{"compound": "Zn2Hf2GeO8", "space_group": "C2/m", "method": "DFT (LDA)", "calculated minimum vertical band gap [eV]": 2.801}
{"compound": "CdV2O6", "space_group": "Amm2", "system": "on the lattice of ZnV2O6", "method": "DFT-HSE06", "calculated minimum vertical band gap [eV]": 3.423}
{"compound": "Rb₂AsGeH", "space_group": "P2₁/m, #11", "method": "HSE12", "calculated minimum vertical band gap [eV]": 1.102}
{"compound": "2H-YCuO2", "space_group": "P63/mmc", "system": "-1.2% biaxial strain in the (10-10) plane", "method": "evGW0@r2SCAN", "calculated minimum vertical band gap [eV]": 3.869}
{"compound": "NaBaCdSb", "space_group": "F4̄3m, #216", "method": "DFT-PBEsol", "calculated minimum vertical band gap [eV]": 0.609}
{"compound": "calcium orthogermanate", "space_group": "Ama2, #40", "method": "DFT-PBEsol", "calculated minimum vertical band gap [eV]": 3.521}
{"compound": "BTe", "space_group": "Fmm2, #42", "system": "+3.38% [010]/[100] shear strain", "method": "DFT-HSE06", "remark": "doubtful: the k-points may have missed a band edge, or a crossing of bands", "calculated minimum vertical band gap [eV]": 3.138}
{"compound": "Ag₂POF₅", "space_group": "Imm2, #44", "method": "AM05", "calculated minimum vertical band gap [eV]": 2.050}